DFT results

According to r2SCAN+rVV10, the (11-20) surface of CsCoF3 [P63/mmc] (9.3 Å film) has an IP of 4.13 eV.
According to HSE06, a neutral O interstitial in triclinic Ba₂HgPSb [P-1] (30-atom cell, from the pure elements) (remark: doubtful: it includes the strain energy of another functional's geometry) has an E_form of -2.50 eV.
At the GAM level, As substituting for S (next to 4 Zn) in Mg3Zn4S2Se5 [R3m] (1 in 6) (remark: doubtful: it includes the strain energy of another functional's geometry) shows a substitutional energy of 2.24 eV.
According to SevenNet-0+D3(BJ) (machine-learned potential), a neutral Hf-on-Pt antisite in Hf2PtS6 [P-3m1] (36-atom cell, from the pure elements) has an E_form of -2.91 eV.
According to PBEsol, monoclinic Sr₂Cr₃As₂O₂ [C2] has an a of 5.598 Å, a cell parameter along the b axis of 5.598 Å and a cell parameter along the c axis of 9.611 Å.
At the PET-OMat-S (machine-learned potential) level, the (001) facet of monoclinic LaRhGe [C2/m] (10.4 Å film) shows a surface formation energy of 0.60 J/m2.
According to PBEsol, La on a lattice site (14-fold site) in omega-phase Ti (2.78% La) has an electronic DOS in a window of about ±0.4 eV centered on the Fermi energy of 1.228 states/eV per atom.
According to HSE12, monoclinic NaHgSe [C2/m] has a calculated energy gap of 2.51 eV.
According to r2SCAN, orthorhombic ScAl₂Te₄ [Imma] has a cell volume per atom of 29.4 Å³ per atom.
According to PBEsol, the (110) facet of tetragonal Ti₂Ru₃Ni₂Al₃ [P4mm] (4.3 Å film) has an electronic DOS in a window of about ±0.2 eV centered on the Fermi energy of 0.775 states/eV per atom.
According to HSE06, orthorhombic ZrMoSi [Pnma] has a calculated energy gap of 0.00 eV.
According to r2SCAN, monoclinic TiNbSi₄ [C2/m] has an electronic DOS in a window of about ±0.4 eV centered on the Fermi energy of 0.384 states/eV per atom.
According to LDA, MgCdI4 [P2/m] has a conduction-band effective mass of 0.33 m_e.
According to r2SCAN, an Al substitutional on Sn in monoclinic In₂SnBi₂ [C2/m] (25% Al) (remark: doubtful) has an electronic DOS in a window of about ±0.4 eV centered on the Fermi energy of 0.435 states/eV per atom.
At the HSE06 level, the (11-20) facet of trigonal BaSrPt₂Ga₂ [P-3m1] (4.4 Å film) shows a work function φ of 2.73 eV.
According to r2SCAN, the (11-20) facet of rhombohedral LaYBiTe [R3m] (9.0 Å film) has an average nearest-neighbor distance of 3.095 Å, an extent of the slab's atomic coordinates along the surface normal of 7.294 Å and a shortest interatomic distance d_min of 2.968 Å.